Computed values

compound; space group; theory; plasma frequency [eV]; rms Fermi velocity [×10⁵ m/s]; resistivity times mean free path [×10⁻¹⁶ Ω m²]; lowest plasma frequency [eV]; highest plasma frequency [eV]; resistivity times mean free path along best axis [×10⁻¹⁶ Ω m²]
CePtSn; P-62m; r2SCAN; 2.03; 3.64; 46.4; 1.55; 2.75; 25.0